N12 run on Al₃Ag₄, thin (100)-oriented layer, approx. thickness: 11 Å, orientation: {211} (parent cubic basis) (remark: doubtful) finished: near-Fermi-level density of states (DOS, window half-width ≈ 0.2 eV) = 0.373 states/eV per atom